DFT results

Formula	System	Theory	Remark	Ga 2p3/2 core ionization energy (relative to the vacuum level of the surface with no adsorbate, calibrated using one experimental peak) [eV]
amorphous InGaZnO4 with 6.9 OH groups/nm²	surface Ga atom (bonded to 3 O, and to N of the adsorbate; 1.3 Å below the adsorbate-free surface's top heavy atom) beside the adsorbed product of the step O-Sn(NMe2)3* + H2O → O-Sn(NMe2)2(OH)* + HNMe2 (earlier: Sn(NMe2)4 binds at O-H and loses NMe2 as HNMe2), adsorbed at a surface density of 0.86 × 10¹⁴ per cm²	r2SCAN ΔSCF on r2SCAN+rVV10 geometries	its lab check passed, but had no case like this; one small patch, and a learned potential made the glass; the surface is metastable, as it has a lower form; its calibration, in a metal, may not carry over; the product may have lower forms	1122.03
bare (010) β-Ga2O3	surface Ga atom (bonded to 3 O, and to Cl of the adsorbate; 0.1 Å below the adsorbate-free surface's top heavy atom; Ga-O 1.81 to 1.87 Å, Ga-adsorbate Cl 2.31 Å) beside reacted SiMe3Cl (split into C3H9Si (on O) and Cl (on Ga)), adsorbed at a surface density of 0.73 × 10¹⁴ per cm²	PBEsol ΔSCF on r2SCAN+rVV10 geometries	its lab check passed, but had no case like this; the surface is metastable, as it has a lower form; its calibration, in a metal, may not carry over; other products may be lower	1123.76
bare In0.5Ga0.5As(110)	surface Ga atom (bonded to 3 As, and to O of the adsorbate; 0.6 Å below the adsorbate-free surface's top heavy atom) beside intact adsorbed iPrOH, coverage 0.69 per nm²	r2SCAN ΔSCF on r2SCAN+rVV10 geometries	its lab check passed, but had no case like this; the alloy is an ordered stand-in; its calibration, in a metal, may not carry over	1121.90
hydroxylated α-Al2O3(0001), with 15.3 bridging OH per nm²	Ga atom (in Cl3Ga; bonded to 3 Cl, and to O of the surface; one of 2 alike) of reacted Ga2Cl6 (split into 2 × Cl3Ga (on O)), coverage 0.73 per nm²	r2SCAN ΔSCF on r2SCAN+rVV10 geometries	its lab check passed, but had no case like this; its calibration, in a metal, may not carry over; other products may be lower	1122.81
AlN(10-10) (clean surface)	Ga atom (bonded to 3 C, and to N of the surface) of intact adsorbed GaEt3, adsorbed at a surface density of 1.08 × 10¹⁴ per cm²	PBEsol ΔSCF on r2SCAN+rVV10 geometries	its lab check passed, but had no case like this; its calibration, in a metal, may not carry over; at best metastable, as a reacted form is lower	1121.68
GaAs(110) (clean surface)	surface Ga atom (bonded to 3 As, and to S of the adsorbate; 0.2 Å below the adsorbate-free surface's top heavy atom) beside the adsorbed product of the step H2S → SH* + H* (H2S dissociates at a bond to H), adsorbed at a surface density of 0.74 × 10¹⁴ per cm²	r2SCAN ΔSCF on r2SCAN+rVV10 geometries	its lab check passed, but had no case like this; its calibration, in a metal, may not carry over; the product may have lower forms	1121.75